{"formula": "clean Ta(110)", "case": "ordered monolayer of C6H6O (R-OH → RO* + ½ H2, R = phenyl), 3.72 molecules per nm², 2 per cell", "xc": "r2SCAN+rVV10 on rev-vdW-DF2 geometries", "remark": "not checked against measurements", "bare-surface work function Φ0 [eV]": 5.02}
{"formula": "bare Ir(111)", "case": "ordered monolayer of the carboxylic acid C12H22O2 (R-COOH → RCOO* + ½ H2, R = undec-10-enyl), 5.24 molecules per nm², 1 per cell", "xc": "BEEF-vdW on rev-vdW-DF2 geometries", "remark": "not checked against measurements", "bare-surface work function Φ0 [eV]": 5.72}
{"formula": "clean Cu(110)", "case": "ordered monolayer of the thiol C8H18S (R-SH → RS* + ½ H2, R = octyl), 5.58 molecules per nm², 1 per cell", "xc": "optB88-vdW on rev-vdW-DF2 geometries", "remark": "not checked against measurements; noisy by about 0.05 eV", "bare-surface work function Φ0 [eV]": 4.75}
{"formula": "pristine tetragonal W₂N (001), isostructural with β-Mo₂N", "case": "ordered monolayer of the amine C12H27N (R-NH2 → RNH2*, R = dodecyl), 3.64 molecules per nm², 2 per cell", "xc": "optB88-vdW on rev-vdW-DF2 geometries", "remark": "not checked against measurements; noisy by about 0.05 eV", "bare-surface work function Φ0 [eV]": 4.24}
{"formula": "clean Al(111)", "case": "ordered monolayer of the alcohol C4H10O (R-OH → RO* + ½ H2, R = butyl), 4.84 molecules per nm², 1 per cell", "xc": "BEEF-vdW on rev-vdW-DF2 geometries", "remark": "not checked against measurements", "bare-surface work function Φ0 [eV]": 4.32}
{"formula": "clean Ni(111)", "case": "ordered monolayer of the carboxylic acid C7H5F9O2 (R-COOH → RCOO* + ½ H2, R = 1H,1H,2H,2H-perfluorohexyl), 3.21 molecules per nm², 1 per cell", "xc": "optB88-vdW on rev-vdW-DF2 geometries", "remark": "not checked against measurements; noisy by about 0.05 eV", "bare-surface work function Φ0 [eV]": 5.39}
{"formula": "bare NiAl(110)", "case": "ordered monolayer of the phosphonic acid C18H39O3P (R-PO(OH)2 → RPO3H* + ½ H2, R = octadecyl), 3.46 molecules per nm², 2 per cell", "xc": "optB88-vdW on rev-vdW-DF2 geometries", "remark": "not checked against measurements; noisy by about 0.05 eV", "bare-surface work function Φ0 [eV]": 4.89}
{"formula": "clean Ag(111)", "case": "ordered monolayer of the phosphonic acid C6H7O3P (R-PO(OH)2 → RPO3* + H2, R = phenyl), 4.63 molecules per nm², 2 per cell", "xc": "optB88-vdW on rev-vdW-DF2 geometries", "remark": "not checked against measurements; noisy by about 0.05 eV", "bare-surface work function Φ0 [eV]": 4.79}
{"formula": "bare WC(0001), ending in W", "case": "ordered monolayer of the amine C8H19N (R-NH2 → RNH2*, R = octyl), 5.47 molecules per nm², 2 per cell", "xc": "optB88-vdW on rev-vdW-DF2 geometries", "remark": "not checked against measurements; noisy by about 0.05 eV", "bare-surface work function Φ0 [eV]": 5.08}
{"formula": "pristine (110) face of RuAl", "case": "ordered monolayer of the phosphonic acid C4H11O3P (R-PO(OH)2 → RPO3* + H2, R = butyl), 3.19 molecules per nm², 2 per cell", "xc": "rev-vdW-DF2", "remark": "not checked against measurements; r2SCAN+rVV10's magnetism here may be an artefact", "bare-surface work function Φ0 [eV]": 4.96}